Crystal	Space group	System	Theory	Remark	Result
trigonal Ga2InLuO6	#164	-3% biaxial strain in the (0001) plane, other dimensions held	PET-OMat-S (machine-learned potential)	-	lowest Γ-point phonon frequency excluding acoustic modes (imaginary reported as negative) 77.05 cm-1
rhombohedral cesium lead fluoride	-	-	DFT-PBEsol	-	calculated band gap 3.31 eV
KLaTi2O6	Fm-3m	-	DFT-PBE	-	calculated band gap 1.74 eV
monoclinic Mo2W2Se3Te5	#6	+1.5% biaxial strain in the (001) plane	r²SCAN+D3(BJ)	-	longest Mo bond length in the first coordination shell 2.901 Å; perpendicular strain ε⊥ along the (001) normal -1.329 %
tetragonal PbHgMn2	#123	-	DFT-r2SCAN	not the ground state	magnetization M 2.15 μB/atom
monoclinic ordered ZnSe0.4Te0.6	#12	-	DFT-r2SCAN	-	mean bond length between the Zn site and its 6 nearest neighbours 2.801 Å
orthorhombic Ru2LaNaO6	#44	-	optB88-vdW	doubtful: it includes the strain energy of another functional's geometry	formation energy -2.03 eV atom⁻¹
rhombohedral AlY3O6	#146	-	mBJ	-	calculated minimum direct band gap 6.243 eV
orthorhombic CSn5	#44	at 2 GPa	DFT (LDA)	-	average DOS within approximately ±0.2 eV of the Fermi level 0.115 states/eV per atom
HfZrTi2S8	Pm	-	MACE-MPA-0 (machine-learned potential)	-	formation energy -1.31 eV atom⁻¹
trigonal Al3CuPt	#156	+1% biaxial strain in the (0001) plane	PET-OMAD-S (machine-learned potential)	-	lowest Γ-point phonon frequency excluding acoustic modes (imaginary reported as negative) 100.2 cm-1
monoclinic Sn5CdO6	#6	-	DFT-HSE06	-	calculated band gap 1.59 eV
trigonal Pb4C3Ge	#156	-	rVV10	-	formation energy 1.23 eV atom⁻¹
rutile tungsten dioxide	-	-	DFT-r2SCAN	-	stiffness matrix element C33 537.4 GPa; stiffness matrix element C44 157.6 GPa; Poisson's ratio (Voigt–Reuss–Hill average) 0.284
orthorhombic ordered Sn0.125Si0.375Ge0.5	#25	-	DFT-PBEsol	-	atomic volume 23.0 Å³ per atom
hexagonal MoTiN2	#194	at 16 GPa	DFT-PBEsol	-	lattice parameter a 2.786 Å; c 10.96 Å; density 7.751 g/cm3; mean NN distance 2.101 Å; minimum distance from Mo to its nearest neighbors 2.135 Å; longest Mo bond length in the first coordination shell 2.135 Å